Simulation summary

Formula  Case  Functional  Remark  Area-normalized energy change [meV Å⁻²]  Change in the electric potential rise from the lower to the upper vacuum region [V]
SnS2 monolayer supported on a polar α-In2Se3-like Ga2S3 monolayer  (1×1) on (1×1), polar sheet strained to be commensurate, on flipping its out-of-plane polarisation from away to towards SnS2  HSE06-D3(BJ) on r2SCAN+rVV10 geometries  not checked against measurements  0.76  3.184